Q: What does RPBE//rev-vdW-DF2 give for the reaction RuCp2* → Ru(cyclo[CCHCHCHCH])(Cp)* + H* on Ru(10-15) precovered with 11.8 H per nm² (surface cell area 1.69 nm²) (remark: it binds differently on the clean surface)?
A: The change in transition-state energy from the clean surface, with both energies relative to the gas is 1.88 eV.